Calculated properties

Compound  Case  Method  Remark  Result
aqueous wet-etch step in which water breaks the Si-Br bond of the post-halogen-etch silicon model cluster SiH2(SiH3)-Br  associative pathway in pure water, 3 extra explicit H2O  ωB97M-V/SMD//B3LYP-D4  this method missed its lab check; in ωB97M-V/SMD it lies below a neighboring minimum, so is no barrier from that side  relative Gibbs energy of TS2 (Si-Br cleavage and H transfer, 25 °C, separated reactants = 0) 8.2 kJ/mol
a-Al2O3 (7.2 OH/nm²)  band of the Al-O stretch of OH bonded to Al (the highest in wavenumber of 3 such; one mode per cell), cell area 1.1 nm²  PBEsol  not checked against measurements; one small patch, and a learned potential made the glass; rough, from few k-points  per-cell infrared absorption intensity summed over x and y in the surface plane 40 km/mol